Computed values

## tetragonal calcium molybdenum oxide in I41/a, P = 16 GPa
HSE06+BSE results
binding energy of the first direct exciton: 1.353 eV
energy of the first bright exciton: 3.844 eV
refractive index at 589 nm including excitonic effects: 2.136
experimental value: CaMoO4 (powellite, I41/a) at ambient pressure: refractive index 1.97 (at 589 nm, anisotropic crystal)

## rhombohedral PbHg2Zn2Se5 (lead mercury zinc selenide) in R3m
MS0 results
remark: doubtful: it includes the strain energy of another functional's geometry
formation enthalpy: -0.4 eV atom⁻¹

## cubic Ca6Cd2N (calcium cadmium nitride) in Fm-3m, (111)-plane biaxial strain: +1%, cell clamped out of plane
DFT-PBEsol results
N(E) within ~0.2 eV of E_F: 0.837 states/eV per atom
energy difference ΔE with respect to the unstrained lattice: 1.349 meV/atom
mean biaxial stress (tension positive): 0.777 GPa

## trigonal Ag2SrO2 (silver strontium oxide) in P-3m1
MACE-MPA-0 (machine-learned potential) results
minimum optical phonon frequency ω_min at the Γ point (imaginary modes negative): 73.76 cm^-1

## orthorhombic CoGaGe (cobalt gallium germanide) in Pnma, (001)-plane biaxial strain: -2.25%, cell clamped out of plane
DFT (LDA) results
N(E) within ~0.4 eV of E_F: 0.575 states/eV per atom

## orthorhombic Al4GaNP4 in Imm2
PBEsol+D3(BJ) results
CBM effective mass: 0.19 mₑ

## rhombohedral Nb2Cr3Fe intermetallic in R-3m
DFT-PBEsol results
volume per atom: 13 Å^3/atom

## 6R-tantalum(IV) selenide in R3m, biaxial ε_∥ = -1%, (0001) plane
DFT (LDA) results
N(E) within ~0.2 eV of E_F: 0.634 states/eV per atom

## orthorhombic Pb2Sn2SeS3 in Cmmm
DFT-r2SCAN results
distance from Se to its farthest first-shell neighbor: 3.020 Å

## trigonal Al2B2P3N in P3m1
r2SCAN+SOC results
N(E) within ~0.2 eV of E_F: 0.021 states/eV per atom

## rhombohedral Ag4In intermetallic in R-3m
BEEF-vdW results
formation enthalpy: 0.0 eV atom⁻¹

## Pb6SiO8 in F-43m
SevenNet-0 (machine-learned potential) results
remark: without LO-TO splitting
highest phonon wavenumber at q = 0 (without LO–TO splitting): 764 cm^-1

## NbMoAl6 in P4/mmm, -3% uniaxial strain along [001]
HSEsol results
N(E) within ~0.2 eV of E_F: 0.312 states/eV per atom
energy difference ΔE with respect to the unstrained lattice: 13.09 meV/atom
uniaxial normal stress (compression negative): -8.838 GPa

## LaCoPdSb2 in P4/nmm
PBEsol+DMFT results
calculated VBM–CBM gap: 0.0 eV

## tetragonal CuGa2SbS2 in I-4m2, at the lattice parameters of CuGa2AsS2
DFT-HSE06 results
calculated VBM–CBM gap: 0.5 eV

## triclinic BaAsP2 in P-1
DFT-r2SCAN results
volume per atom: 26 Å^3/atom

## trigonal PbCdSe2 (lead cadmium selenide) in P3m1
B1WC results
calculated VBM–CBM gap: 1.5 eV

## IrCo3Ni3 in R3m
DFT-PBEsol results
formation enthalpy: 0.1 eV atom⁻¹

## cubic Cs2NaZnF6 (cesium sodium zinc fluoride) in Fm-3m, biaxial ε_∥ = +0.5%, (111) plane
DFT-r2SCAN results
energy difference ΔE with respect to the unstrained lattice: 0.211 meV/atom
mean biaxial stress (tension positive): 0.401 GPa

## tetragonal Pt4Co4Al intermetallic in I4/mmm
DFT-PBEsol results
magnetic moment per atom: 0.9 Bohr magnetons per atom

## trigonal HfTaSnTe6 (hafnium tantalum tin telluride) in P3m1, under uniaxial strain of +3% in the [11-20] direction
DFT (LDA) results
N(E) within ~0.2 eV of E_F: 0.525 states/eV per atom

## tetragonal La3Ga intermetallic in P4/mmm
DFT-HSE06 results
remark: doubtful: it relaxed to a cell whose proportions differ from the given one's by over 8%
volume per atom: 33 Å^3/atom

## rhombohedral diiron triselenide in R-3, at the lattice parameters of Fe2S3
DFT-HSE06 results
calculated VBM–CBM gap: 0.0 eV

## Rb2TeSeS4 in P1, -1.2% uniaxial strain along [001]
HSE03+SOC results
calculated VBM–CBM gap: 1.8 eV

## monoclinic La2Pd2Cu intermetallic in C2/m
r2SCAN+SOC results
N(E) within ~0.2 eV of E_F: 0.641 states/eV per atom

## orthorhombic Hf2FeIr3 intermetallic in Cmmm
DFT-PBEsol results
remark: without LO-TO splitting
highest phonon wavenumber at q = 0 (without LO–TO splitting): 216 cm^-1

## triclinic BaSc2Te4O12 in P-1
MACE-MPA-0 (machine-learned potential) results
remark: without LO-TO splitting
highest phonon wavenumber at q = 0 (without LO–TO splitting): 766 cm^-1

## orthorhombic Cs2Rb2NiPdSe4 in Pmm2
DFT-HSE06 results
calculated smallest valence-to-conduction band gap at the same k-point: 2.407 eV
harmonic mean of the directional hole effective masses: 1.014 mₑ

## orthorhombic PdAu intermetallic in Imma
DFT-r2SCAN results
volume per atom: 16 Å^3/atom

## NdNi4Si in Cmmm
MS-PBEl results
N(E) within ~0.2 eV of E_F: 0.618 states/eV per atom
spin polarisation of the electronic states near the Fermi level: 8.09 %
maximum local spin moment: 2.719 μB

## monoclinic RhCo2Pt2 intermetallic in C2/m
PBEsol+DMFT results
maximum dynamically screened moment of a d shell in the paramagnetic state: 1.264 μB
largest instantaneous d-shell moment m_inst: 1.809 μB
m*/m_band: 2.535

## hexagonal LaFBr2 in P63/mmc, at the lattice parameters of LaFI2
DD-PBE0 results
calculated VBM–CBM gap: 6.7 eV